rev-vdW-DF2 predicts that Si3H8* dissociation to SiH3SiHSiH3* + H* over Si-terminated HfSi(210) (lattice constants b < c < a) (remark: this method missed its lab check; an adsorbate has partly split; the barrier may be too low, as DFT didn't follow the whole path) has a forward barrier Ea,fwd, referenced to the adsorbed reactant of 0.70 eV.
optB88-vdW//rev-vdW-DF2 predicts that CH3C(CH3)NCCH3* dissociation to CH3C(CH3)N* + CH3C* on Ni2Al3(10-11)-Al (remark: the same calculation in rev-vdW-DF2 missed its lab check) has a forward barrier Ea,fwd, referenced to the adsorbed reactant of 1.01 eV.
optB88-vdW//rev-vdW-DF2 gives the decomposition of chemisorbed or physisorbed CH3CH2CH2 to surface-bound CH3CHCH2 and H on Si/Ti-terminated Ti5Si3(0001) (remark: the same calculation in rev-vdW-DF2 missed its lab check; the program warned about an electronic state) a forward barrier Ea,fwd, referenced to the adsorbed reactant of 0.90 eV.
r2SCAN+rVV10//rev-vdW-DF2 gives the reaction Mo(NH)I* → MoI* + NH* on Mo/N-terminated β-Mo2N(001) (remark: the same calculation in rev-vdW-DF2 missed its lab check; the program warned about an electronic state; a lower path, on which other bonds change too, may exist) a forward barrier Ea,fwd, referenced to the adsorbed reactant of 1.31 eV.
RPBE//rev-vdW-DF2 gives the reaction Mo(CH2CHCH2)Cp(CO)2* → Mo(CH2CCH2)Cp(CO)2* + H* on Mo(111) (remark: the barrier may be far too high, as the path may not begin at the reactant's lowest pose) a forward barrier Ea,fwd, referenced to the adsorbed reactant of 0.88 eV and a TS energy vs. gas-phase reactant of -1.17 eV.
RPBE//rev-vdW-DF2 gives MoCl5* → MoCl4* + Cl* on the Mo/Si-terminated (110) surface of tetragonal MoSi2 a forward barrier Ea,fwd, referenced to the adsorbed reactant of 0.30 eV and a TS energy vs. gas-phase reactant of -3.51 eV.
optB88-vdW//rev-vdW-DF2 predicts that CF3C(O)2CC(CF3)O(a) → CF3C(O)CC(CF3)O(a) + O(a) on the Rh(100) facet (remark: the same calculation in rev-vdW-DF2 missed its lab check) has a forward barrier Ea,fwd, referenced to the adsorbed reactant of 0.16 eV.
RPBE//rev-vdW-DF2 gives the reaction Ru(acac)2(CO)2* → Ru(acac)2(CO)* + CO* on Ru(0001) precovered with 3.8 NH per nm² (1.59 nm² cell, acac: acetylacetonate) (remark: the reactant is unbound in this method, so this means little) a forward barrier Ea,fwd, referenced to the adsorbed reactant of 0.12 eV.
rev-vdW-DF2 gives the reaction AlI3* → AlI2* + I* on Al-terminated θ-CuAl2(001) precovered with 15.7 Al per nm² (lateral cell area: 1.46 nm²) (remark: this method missed its lab check on clean surfaces' barriers; an adsorbed state may be short-lived) a forward barrier Ea,fwd, referenced to the adsorbed reactant of 0.15 eV.
r2SCAN+rVV10//rev-vdW-DF2 predicts that CH3CH(CH3)NCCH3* → CH3CH(CH3)NCCH2* + H* on Al/Cu-terminated η2-CuAl(001) (axes b < c < a) (remark: the same calculation in rev-vdW-DF2 missed its lab check) has a forward barrier Ea,fwd, referenced to the adsorbed reactant of 1.25 eV.
rev-vdW-DF2 gives AlH(CH3)2* dissociation into Al(CH3)2* and H* on Al-terminated RuAl(100) with 5.6 preadsorbed Cl atoms per nm² (lateral cell area: 1.07 nm²) (remark: this method missed its lab check on clean surfaces' barriers; the barrier may be too high, as the path starts above the reactants' lowest state; the search may have missed a lower arrangement of the layer) a forward barrier Ea,fwd, referenced to the adsorbed reactant of 0.91 eV, an activation barrier for the back reaction starting from separately adsorbed products of 0.97 eV, a TS energy vs. gas-phase reactant of -1.42 eV and a transition-state energy relative to that on the clean surface, both referenced to the gas phase of -0.51 eV.
r2SCAN+rVV10//rev-vdW-DF2 gives the reaction Ni(CH2CHCH2)(Cp)* → Ni(CH2CHCH2)* + (Cp)* on Al/Ni-terminated NiAl(110) precovered with 10.7 H per nm² (lateral cell area: 0.94 nm²) (remark: the same calculation in rev-vdW-DF2 missed its lab check on clean surfaces' barriers; a lower path may have been missed; DFT didn't follow the whole path) a forward barrier Ea,fwd, referenced to the adsorbed reactant of 1.00 eV and a TS energy vs. gas-phase reactant of 0.39 eV.
optB88-vdW//rev-vdW-DF2 predicts that the reaction Ir(C2H4)2(acac)* → Ir(CH3C(O)CC(CH3)O)(C2H4)2* + H* on Ir(211) precovered with 7.7 O per nm² (1.82 nm² cell, acac: acetylacetonate) (remark: the same calculation in rev-vdW-DF2 missed its lab check on clean surfaces' barriers) has a forward barrier Ea,fwd, referenced to the adsorbed reactant of 1.82 eV, a TS energy vs. gas-phase reactant of -0.61 eV and a transition-state energy relative to that on the clean surface, both referenced to the gas phase of 1.69 eV.
rev-vdW-DF2 predicts that the surface reaction SiH3N(CH3)2(ad) → N(CH3)2(ad) + SiH3(ad) on Si-terminated CoSi2(111) after deposition of 16.1 Si atoms/nm² (lateral cell area: 1.12 nm²) (remark: this method missed its lab check on clean surfaces' barriers) has a forward barrier Ea,fwd, referenced to the adsorbed reactant of 0.39 eV and a TS energy vs. gas-phase reactant of -0.38 eV.
r2SCAN+rVV10//rev-vdW-DF2 predicts that CHCCC* → CCCC* + H* on the Sc/Si-terminated ScSi(010) surface (lattice constants c < a < b) (remark: the same calculation in rev-vdW-DF2 missed its lab check) has a forward barrier Ea,fwd, referenced to the adsorbed reactant of 1.28 eV.
optB88-vdW//rev-vdW-DF2 gives the reaction [CH3][N]1[Si]2[N]([CH3])[C]12[CH3]* → cyclo[C(CH3)N(CH3)SiN(CH3)]* on Ni/Si-terminated NiSi(010) (axes b < a < c) (remark: the same calculation in rev-vdW-DF2 missed its lab check; further bonds break past the saddle) a forward barrier Ea,fwd, referenced to the adsorbed reactant of 0.31 eV.